CaAgNiP2 in I-4m2, (100) slab, 4.0 Å thick by DFT-PBEsol -> average DOS within approximately ±0.2 eV of the Fermi level 0.497 states/eV per atom
Bi7Sb in R-3m, long dopant–dopant distance by r2SCAN+D3(BJ) (remark: doubtful) -> average DOS within approximately ±0.4 eV of the Fermi level 0.129 states/eV per atom
TaSSe in P3m1, As_Se (site 4 of 4), 1 of 12 replaced by PBE+D3(BJ) (remark: doubtful) -> average DOS within approximately ±0.4 eV of the Fermi level 0.658 states/eV per atom
Cd2Zn3S5 in R3m, (11-20) surface, 7.8 Å film by PBE+D3(BJ) -> calculated bandgap energy 2.25 eV
orthorhombic CsPbBr3, (010) slab, 9.1 Å thick by DFT-PBE -> conduction band minimum below the vacuum level 2.70 eV
AgAl5 in C2/m by EAM (force field) -> V/N 16.6 Å³/atom
SnGeN2 in Ima2, (010) slab, 11.7 Å thick by DFT-PBE -> conduction band minimum below the vacuum level 3.79 eV
Mo2C in Pbcn by DFT-PBE -> V/N 12.5 Å³/atom
Ti6TaVC4 in Cm by DFT-r2SCAN -> average DOS within approximately ±0.4 eV of the Fermi level 0.601 states/eV per atom
wurtzite BN, (10-10) slab, 8.9 Å thick by DFT-PBE -> surface energy per unit area 1.94 J m-2
LaCu2Sn2 in P4/nmm, (100) slab, 4.5 Å thick by PET-MAD-S 1.6 (machine-learned potential) -> surface energy per unit area 0.97 J m-2
MnCo2 in P-3m1, (0001) slab, 17.9 Å thick by WC (remark: doubtful) -> D(EF) 1.648 states/eV per atom
InGaSb2 in Cm, Te_Sb (next to 1 Ga and 3 In), +2% equibiaxial strain in (11-20) ∥ cubic {110}, replacing 1 in every 18 by PBE+D4 -> average DOS within approximately ±0.4 eV of the Fermi level 0.111 states/eV per atom
In2BAlN4 in I-4, Zn_In (site 2 of 2), 1 of 10 replaced by HSE06+D3(BJ) (remark: doubtful) -> net spin magnetic moment per cell 1 μB
Pb3Cd3SeS2Te3 in Cm by SevenNet-0 (machine-learned potential) -> V/N 28.1 Å³/atom
KO3Cl phase II in R3m, Ba_K, 1 of 7 replaced by revPBE (remark: doubtful: it includes the strain energy of another functional's geometry) -> substitutional energy 1.00 eV
BaNi2P2 in I4/mmm, (100) slab, 4.0 Å thick by DFT-PBE -> WF 4.50 eV
AgAlSSe in R3m, As_Se, at a (0001) biaxial strain of +3% (ordered structure's axes), site fraction 1/7 by DFT-PBE -> calculated highest occupied to lowest unoccupied eigenvalue gap 0.000 eV
RuNiSi in P-62m, (10-10) surface, 17.3 Å film by DFT-r2SCAN -> WF 4.95 eV
SrPd2Ge2 in Fmmm by PET-MAD-S 1.6 (machine-learned potential) -> V/N 19.9 Å³/atom
GaBNP in R3m, (11-20) slab, 9.6 Å thick by PBE+D4 -> conduction band minimum below the vacuum level 4.15 eV
rock-salt ZrC in Fm-3m, (001) slab, 14.1 Å thick by DFT-r2SCAN (remark: doubtful: it includes the strain energy of another functional's geometry) -> surface energy per unit area 1.71 J m-2; vs measured: ZrC (Fm-3m): mean surface energy = 0.9 J/m²
WGe2 in I4/mmm, (110) slab, 7.0 Å thick by DFT-PBE -> average DOS within approximately ±0.2 eV of the Fermi level 0.632 states/eV per atom
bcc Fe, (001) slab, 9.9 Å thick by MEAM (force field) -> surface energy per unit area 2.51 J m-2; vs measured: Fe (bcc, Im-3m): mean surface energy = 2.1 J/m²
TaNbC in P3m1 by DFT-PBE (remark: without LO-TO splitting) -> highest optical phonon frequency at Γ 630 cm^-1
GeSiCSn in P3m1, V_Si (q = 0) (next to 1 C), relative to the pure elements, supercell of 32 atoms by r2SCAN+D3(BJ) (remark: doubtful: it includes the strain energy of another functional's geometry) -> formation energy 2.99 eV
Ru2Al3, (001)-cut slab, ca. 14 Å thick, outermost aluminum exchanged for titanium by DFT-PBEsol -> average DOS within approximately ±0.2 eV of the Fermi level 0.604 states/eV per atom, spin polarization around the Fermi energy 5.29 %, max. atomic spin moment ms 0.207 μB
AgPt3Au2 in C2 by PET-OMat-S (machine-learned potential) -> bulk elastic modulus 174 GPa
Sn2Sb2Te5 in Cm by DFT-PBEsol -> V/N 32.3 Å³/atom
Te2GeO6 in P21/c, Cl substituting for O (site 2 of 3), 1 in 24 by MACE-MPA-0+D3(BJ) (machine-learned potential) -> substitutional energy 1.64 eV
Hf2Sn2Se7S in Cm by PBE+D3(BJ) -> average distance between S and its 3 nearest neighbours 2.553 Å, average distance between Se and its 3 nearest neighbours 2.698 Å
MoWReS6 in Cm by DFT (LDA) (remark: doubtful: it includes the strain energy of another functional's geometry) -> formation energy -0.86 eV atom⁻¹